compound; case; method; remark; result
TiCl4 adsorbed at the bare (110) facet of RuAl; coverage 1.00 per nm², intact; vdW-DF2; "partly dissociated, with a bond stretched by over 18%; at best metastable, as a reacted form is lower in r2SCAN+rVV10"; min. d(Ti–Ru), adsorbate Ti to surface Ru 2.22 Å
TiCl4 adsorption complex on clean Ru(10-10); coverage 1.09 per nm², intact; r2SCAN+rVV10; -; "min. d(Ti–Ru), adsorbate Ti to surface Ru 2.51 Å; min. d(Cl–Ru), adsorbate Cl to surface Ru 2.39 Å; largest Δr(Ti–Cl) upon adsorption 0.348 Å"